Simulation summary

We ran r2SCAN+rVV10 on the Nb-Mo-Co compound NbMoCo [Cm, no. 8] (under an applied pressure of 2.5 GPa) and found that its N(E) within ~0.4 eV of EF is 0.959 states/eV per atom. When the Zr-Mn-Cu compound Zr2MnCu [Immm, no. 71] (biaxially strained by +3% in the (001) plane, cell otherwise fixed) is calculated with optB88-vdW, the N(E) within ~0.4 eV of EF is 0.963 states/eV per atom. We ran N12 on tantalum niobium boride (TaNbB4) [P6/mmm, no. 191] (remark: doubtful) and found that its N(E) within ~0.4 eV of EF is 0.328 states/eV per atom. When Zr3NbGa2C2 [P-3m1] (P-3m1 order with 17% unlike pairs) is calculated with OFR2, the N(E) within ~0.4 eV of EF is 0.366 states/eV per atom. When Zr3Co4Si4 [Immm] (-0.8% biaxial strain in the (001) plane) is calculated with PBEsol, the N(E) within ~0.4 eV of EF is 0.686 states/eV per atom, the E(ε) − E(0) is 2.167 meV per atom and the mean biaxial stress (tension positive) is -3.202 GPa. When the Nb-Ta-Co-Cu compound NbTa3Co7Cu [P3m1, no. 156] ([1-100]–[0001] shear strain: +1.5%) is calculated with r2SCAN, the N(E) within ~0.4 eV of EF is 1.071 states/eV per atom, the spin polarization near the Fermi level is -1.58 % and the maximum site-projected spin moment is 1.480 μ_B. We ran rVV10 on In2B4N3As3 [Amm2, no. 38] and found that its N(E) within ~0.4 eV of EF is 0.139 states/eV per atom. We ran PBEsol on NbGeC2 [P3m1] (+1% biaxial strain in the (0001) plane) and found that its N(E) within ~0.4 eV of EF is 0.328 states/eV per atom, its E(ε) − E(0) is 2.693 meV per atom and its mean biaxial stress (tension positive) is 3.493 GPa. When strontium scandium iron oxide (Sr2ScFe3O9) [P-3m1, no. 164] is calculated with PBEsol, the N(E) within ~0.4 eV of EF is 0.353 states/eV per atom, the spin polarization near the Fermi level is -56.64 % and the maximum site-projected spin moment is 2.653 μ_B. We ran rVV10 on C10H8Br2Cl2Bi2Pt [P-1, no. 2] and found that its N(E) within ~0.4 eV of EF is 0.179 states/eV per atom. When the Ni-Pd-Ga compound Ni2Pd8Ga [C2/m, no. 12] is calculated with vdW-DF, the N(E) within ~0.4 eV of EF is 1.187 states/eV per atom, the spin polarization near the Fermi level is -37.36 % and the maximum site-projected spin moment is 0.801 μ_B. We ran PBEsol on the Ti-Nb compound TiNb11 [Cmmm, no. 65] (-3% strain applied along the [100] axis) and found that its N(E) within ~0.4 eV of EF is 1.414 states/eV per atom. When AcMnTeO6 [P-31c, no. 163] is calculated with r2SCAN (remark: doubtful: the average over energy may be far from the value at the Fermi level itself, and can even change the other way), the N(E) within ~0.4 eV of EF is 0.272 states/eV per atom. We ran optB88-vdW on hafnium zirconium vanadium germanide (HfZrV6Ge4) [Amm2, no. 38] and found that its N(E) within ~0.4 eV of EF is 0.572 states/eV per atom. We ran PBEsol on the Ni-In-Sn compound Ni2InSn3 [P-4m2, no. 115] and found that its N(E) within ~0.4 eV of EF is 0.360 states/eV per atom and its relative energy vs. Pn-3m ordering is 1.309 meV per atom. We ran PBEsol on TiWMn4 [P-3m1] and found that its N(E) within ~0.4 eV of EF is 1.331 states/eV per atom, its GH is 97.35 GPa, its polycrystalline Young's modulus (Hill) is 261.8 GPa, its elastic constant C11 is 415.3 GPa, its elastic constant C12 is 234.2 GPa and its elastic constant C13 is 195.5 GPa.